First-principles data

## TaW3Se6Te2 in Pmm2, Bi substituting for Se (site 1 of 3), 4.17% Bi
optB88-vdW results
density of electronic states g(E) within roughly 0.4 eV on either side of the Fermi level: 0.374 states/eV per atom

## V-Mo-Fe compound V5MoFe2 in I4/mmm, Co on the Fe site, 25% Co
mBEEF results
remark: doubtful
density of electronic states g(E) within roughly 0.4 eV on either side of the Fermi level: 0.745 states/eV per atom
spin polarisation in the vicinity of the Fermi level: 5.52 %
net spin magnetisation per cell: 1.654 Bohr magnetons
maximum atom-resolved spin moment: 1.982 Bohr magnetons

## Ga3Al3N4P2 in P3m1, As on the N site (site 3 of 4), 1 in 12
DFT-LDA results
density of electronic states g(E) within roughly 0.4 eV on either side of the Fermi level: 0.045 states/eV per atom

## Sr2Ag4SbAs3 in C222, Ge on the As site (8-fold site), 1 in 9
HISS results
density of electronic states g(E) within roughly 0.4 eV on either side of the Fermi level: 0.199 states/eV per atom

## Si5CGe4 in P1, As on the Ge site (site 4 of 4), 1 in 12
HSE06 hybrid DFT results
density of electronic states g(E) within roughly 0.4 eV on either side of the Fermi level: 0.075 states/eV per atom

## Ba3Au2Ge4 (barium gold germanide) in C2/m, neutral Ge antisite on the Au site, 27-atom cell
r2SCAN meta-GGA results
density of electronic states g(E) within roughly 0.4 eV on either side of the Fermi level: 0.431 states/eV per atom

## HgFeC4N4S4 in I-4, Br on the S site, 1 in 8
r2SCAN meta-GGA results
density of electronic states g(E) within roughly 0.4 eV on either side of the Fermi level: 0.176 states/eV per atom
spin polarisation in the vicinity of the Fermi level: -91.45 %
net spin magnetisation per cell: 7 Bohr magnetons
maximum atom-resolved spin moment: 3.289 Bohr magnetons

## W4Mo2C3 in Cm, neutral Mo-on-W antisite (site 3 of 3), 27-atom cell
HSE06 hybrid DFT results
density of electronic states g(E) within roughly 0.4 eV on either side of the Fermi level: 0.468 states/eV per atom

## Ca3RuFe2O9 (calcium ruthenium iron oxide) in P-3m1
r2SCAN+rVV10 results
density of electronic states g(E) within roughly 0.4 eV on either side of the Fermi level: 0.178 states/eV per atom
spin polarisation in the vicinity of the Fermi level: -26.96 %
maximum atom-resolved spin moment: 3.210 Bohr magnetons

## Sn3Ge5 in P-43m
DFT-LDA results
density of electronic states g(E) within roughly 0.4 eV on either side of the Fermi level: 0.063 states/eV per atom

## Sc6Se2S3 in C2/m
HSE06 hybrid DFT results
density of electronic states g(E) within roughly 0.4 eV on either side of the Fermi level: 0.415 states/eV per atom

## HfTaC2 (hafnium tantalum carbide) in P3m1
DFT (PBEsol) results
density of electronic states g(E) within roughly 0.4 eV on either side of the Fermi level: 0.249 states/eV per atom

## TiV3O8 (titanium vanadium oxide) in P1
r2SCAN meta-GGA results
density of electronic states g(E) within roughly 0.4 eV on either side of the Fermi level: 0.236 states/eV per atom
spin polarisation in the vicinity of the Fermi level: 99.74 %
maximum atom-resolved spin moment: 1.050 Bohr magnetons

## discandium carbide in P-3m1, Au on the Sc site, 1 in 18
v2-sregTM results
density of electronic states g(E) within roughly 0.4 eV on either side of the Fermi level: 0.708 states/eV per atom

## Mg-Sc-Pt compound MgScPt in P31m, Pd on the Pt site (next to 6 Mg and 3 Sc), 1 in 18
DFT (PBEsol) results
density of electronic states g(E) within roughly 0.4 eV on either side of the Fermi level: 0.769 states/eV per atom

## Ti-Nb-Au compound TiNbAu8 in P4/m
DFT (PBEsol) results
density of electronic states g(E) within roughly 0.4 eV on either side of the Fermi level: 0.748 states/eV per atom
spin polarisation in the vicinity of the Fermi level: 11.60 %
VRH shear modulus G: 37.48 GPa
polycrystalline Young's modulus (Hill): 105.2 GPa
largest normal-mode wavenumber at the simulation cell's Brillouin-zone center: 207.5 cm-1
maximum atom-resolved spin moment: 0.287 Bohr magnetons

## In9Sn2Bi in P4/mmm, neutral Sn-on-In antisite (site 1 of 4), 24-atom cell
r2SCAN meta-GGA results
density of electronic states g(E) within roughly 0.4 eV on either side of the Fermi level: 0.482 states/eV per atom

## Mo-Pt-Ni compound MoPt3Ni3 in P63/m, neutral Ni vacancy, 28-atom cell
HSE06 hybrid DFT results
density of electronic states g(E) within roughly 0.4 eV on either side of the Fermi level: 0.531 states/eV per atom

## Nb-Cu compound Nb5Cu in P2/m
HISS+SOC results
density of electronic states g(E) within roughly 0.4 eV on either side of the Fermi level: 0.811 states/eV per atom

## Sc4O (scandium oxide) in Pm-3m, neutral interstitial O, 35-atom cell
r2SCAN meta-GGA results
density of electronic states g(E) within roughly 0.4 eV on either side of the Fermi level: 1.265 states/eV per atom

## hexagonal pentatitanium trisilicide, W on the Si site, 1 in 12
HSE06 hybrid DFT results
density of electronic states g(E) within roughly 0.4 eV on either side of the Fermi level: 0.473 states/eV per atom

## Be-Hf compound Be2Hf in P6/mmm, neutral Hf vacancy, 36-atom cell
DFT (PBEsol) results
density of electronic states g(E) within roughly 0.4 eV on either side of the Fermi level: 0.566 states/eV per atom

## Nb-Ir-Co compound NbIrCo4 in F-43m, neutral Ir vacancy, 24-atom cell
HSE12 results
remark: doubtful: the run may have ended in a false, metastable or unconverged electronic or spin state
density of electronic states g(E) within roughly 0.4 eV on either side of the Fermi level: 0.326 states/eV per atom
spin polarisation in the vicinity of the Fermi level: -18.09 %
net spin magnetisation per cell: 29.91 Bohr magnetons
maximum atom-resolved spin moment: 2.160 Bohr magnetons

## Sc-Hf-In compound Sc2HfIn3 in P4/mmm
HSE06 hybrid DFT results
density of electronic states g(E) within roughly 0.4 eV on either side of the Fermi level: 0.614 states/eV per atom

## Zr-Mn-Rh compound Zr4MnRh3 in P4/mmm, Hf on the Zr site (8-fold site), 1 in 16
BEEF-vdW results
density of electronic states g(E) within roughly 0.4 eV on either side of the Fermi level: 0.783 states/eV per atom

## V-W-Rh compound V2WRh in P4/mmm
DFT (PBEsol) results
density of electronic states g(E) within roughly 0.4 eV on either side of the Fermi level: 1.056 states/eV per atom

## Y-Au-Al compound YAu2Al3 in P6/mmm, Ge on the Al site, 1 in 18
HSE06 hybrid DFT results
density of electronic states g(E) within roughly 0.4 eV on either side of the Fermi level: 0.257 states/eV per atom

## Hf3Ge2 (hafnium germanide) in P4/mbm, Co on the Hf site (6-fold site), 16.7% Co
WC results
density of electronic states g(E) within roughly 0.4 eV on either side of the Fermi level: 0.636 states/eV per atom

## Cu-Li compound Cu4Li3 in C2/m
SG4 results
density of electronic states g(E) within roughly 0.4 eV on either side of the Fermi level: 0.301 states/eV per atom

## Co-Al compound CoAl2 in Fm-3m
SCAN results
density of electronic states g(E) within roughly 0.4 eV on either side of the Fermi level: 0.565 states/eV per atom

## La-Ir-Al compound LaIrAl2 in R3m
r2SCAN meta-GGA results
density of electronic states g(E) within roughly 0.4 eV on either side of the Fermi level: 0.657 states/eV per atom

## Mn-Fe-Ni compound Mn3Fe3Ni in R3m, neutral Mn antisite on the Ni site, 28-atom cell
DFT (PBEsol) results
remark: doubtful
density of electronic states g(E) within roughly 0.4 eV on either side of the Fermi level: 1.202 states/eV per atom
spin polarisation in the vicinity of the Fermi level: 12.18 %
net spin magnetisation per cell: 29.51 Bohr magnetons
maximum atom-resolved spin moment: 2.250 Bohr magnetons